Simulation summary

Crystal	Symmetry	System	Method	Remark	Result
orthorhombic MoN (molybdenum mononitride)	Pnma, orthorhombic	Ru_i defect	PBEsol on r2SCAN geometries	not checked against measurements; the perfect host can distort, which makes this less sure	solution energy of Ru relative to bulk Ru 6.92 eV
tetragonal W2N (ditungsten nitride)	I41/amd, tetragonal	Cu_i defect	PBEsol on r2SCAN geometries	not checked against measurements; the host's order may not be its lowest; it pushes an atom of N off its site	solution energy of Cu relative to bulk Cu 4.09 eV
tetragonal WSi2 (tungsten silicide)	I4/mmm, tetragonal	In_Si defect, rich limits from the elemental reference phases or the onset of spontaneous vacancy formation, neglecting secondary compound phases	PBEsol on r2SCAN geometries	not checked against measurements; may not be converged with the cell's size	dissolution energy of In from bulk In (W-rich) 1.77 eV; dissolution energy of In from bulk In (Si-rich) 2.44 eV
MoSi2	I4/mmm	interstitial W	RPBE on r2SCAN geometries	not checked against measurements; may not be converged with the cell's size; it pushes an atom of Mo off its site	solution energy of W relative to bulk W 7.49 eV
cubic Al (aluminium)	Fm-3m, cubic	N trapped at a vacancy, N coordinated by 4 Al, vacancy formation energy included, N from NH3 releasing H2	r²SCAN	not checked against measurements; a site further from the vacancy may bind it more	E_sol (no ZPE) 0.95 eV; zero-point-corrected energy of solution ΔE_sol 0.54 eV
p-OSG (SiCOH) with 2 CH3 per 3 Si (cell composition Si27C18O45H54)	-	one Ne atom, most favorable site in one cell, center to nearest glass atom 2.98 Å before insertion, shortest contact after insertion 2.98 Å for Ne–H	r2SCAN on r2SCAN+rVV10 geometries	not checked against measurements; the glass is a bond-switching model	solution energy E_sol (gas-phase reference, negative = bound) -0.05 eV
tetragonal Ta4N5	I4/m, tetragonal	Ag_Ta defect	RPBE on r2SCAN geometries	not checked against measurements	dissolution energy of Ag with elemental bulk Ag and Ta as reference states 4.99 eV
tetragonal TiAl3 (titanium trialuminide)	I4/mmm, tetragonal	Ta_Ti defect	r²SCAN	not checked against measurements	dissolution energy of Ta with elemental bulk Ta and Ti as reference states 0.18 eV
normal-density amorphous SiO2 generated by bond switching	-	one He atom, most favorable site in one cell, center to nearest glass atom 3.05 Å before insertion, shortest contact after insertion 3.06 Å for He–O	r2SCAN+rVV10	not checked against measurements; the glass is a bond-switching model	solution energy E_sol (gas-phase reference, negative = bound) -0.04 eV; solution-energy zero-point correction ΔE_ZPE 0.01 eV
interstitially incorporated La in amorphous SiO2	-	for q = 0, averaged over cells with only the lowest-energy site of each counted	DD-PBE0 on r2SCAN geometries	not checked against measurements; a learned potential made the glass	solution energy relative to a free La atom -3.40 eV
tetragonal IrO2 (iridium dioxide)	P42/mnm, tetragonal	H trapped at a vacancy of O, H neighboring 3 Ir and 1 O, vacancy creation included, reference states: H2(g) for added H, elemental oxygen for removed O	RPBE on rescaled r2SCAN geometries	not checked against measurements	E_sol (no ZPE) 2.46 eV; ΔE_sol (with r2SCAN ZPE correction) 2.50 eV
an extra In atom in amorphous SiOCN with 11% H	-	charge +2, Fermi level at mid-gap, mean over cells' lowest sites	HSE06 on r2SCAN geometries	not checked against measurements; the glass is a bond-switching model; charge or spin leaves the guest in some cells	solution energy relative to a free In atom 1.25 eV
one excess Cd atom in organosilicate low-k dielectric (SiCOH) with 1/4 of bridges as CH2	-	q = +2, midgap Fermi level, mean over the most stable site in each supercell	PBEsol on r2SCAN geometries	not checked against measurements; the glass is a bond-switching model	solution energy referenced to bulk Cd 4.23 eV; solution energy relative to a free Cd atom 3.03 eV
hexagonal Ti5Si3 (pentatitanium trisilicide)	P63/mcm, hexagonal	Sn_Ti defect, lowest-energy inequivalent site	PBEsol on r2SCAN geometries	not checked against measurements	dissolution energy of Sn with elemental bulk Sn and Ti as reference states 1.97 eV
excess Mo atom dissolved in fluorosilicate glass (SiOF) at 7% F	-	q = +1, midgap Fermi level, mean over the most stable site in each supercell	PBEsol on r2SCAN geometries	not checked against measurements; the glass is a bond-switching model	solution energy referenced to bulk Mo 5.59 eV; solution energy relative to a free Mo atom -1.52 eV
hexagonal Ti (titanium)	P63/mmc, hexagonal	C trapped at a vacancy, C coordinated by 6 Ti, vacancy formation energy included, C from CH4 releasing H2	r²SCAN	not checked against measurements; a site further from the vacancy may bind it more	E_sol (no ZPE) 1.75 eV; zero-point-corrected energy of solution ΔE_sol 1.19 eV